First-principles data

compound, symmetry, system, functional, remark, result
gaseous CHF2CF2CH2F⁻, -, "doublet, in loosely held pieces, anion of: 1,1,2,2,3-pentafluoropropane", ωB97X-D3(BJ), the ion is at best metastable, zero point energy (ZPE) 1.608 eV
Ta(110) (clean surface), -, "ordered monolayer of the thiol C8H18S (R-SH → RS* + ½ H2, R = octyl), molecules packed at 5.21 per nm², 2 to a cell", optB88-vdW on rev-vdW-DF2 geometries, not checked against measurements; noisy by about 0.05 eV, bare-surface work function Φ0 4.99 eV
Fe3Al2Si4, Cmcm, "DFT-r2SCAN optimised structure, a0 < c0 < b0", HSE06, -, G/A (ballistic) across (001) 0.0851 ×10¹⁵ S/m²; G/A (ballistic) across (100) 0.541 ×10¹⁵ S/m²; G/A (ballistic) across (010) 0.0845 ×10¹⁵ S/m²; G/A (ballistic) across (110) 0.519 ×10¹⁵ S/m²; G/A (ballistic) across (101) 0.510 ×10¹⁵ S/m²; G/A (ballistic) across (011) 0.0834 ×10¹⁵ S/m²
bare (110) face of molybdenum, -, "reaction [C5H7O2]* + Mo(NMe2)4 → NMe2* + [C5H7O2]Mo(NMe2)3* (Mo(NMe2)4 = tetrakis(dimethylamido)molybdenum) at a full inhibitor layer of acetylacetone (enol) (bound by Hacac → C5H7O2* + ½ H2; 3.3 per nm²), 1.54 nm² surface unit cell", r2SCAN+rVV10, "not checked against measurements; from a constrained structure, not a true saddle", TS energy relative to separated reactants 3.80 eV; activation barrier from the adsorbed state 4.53 eV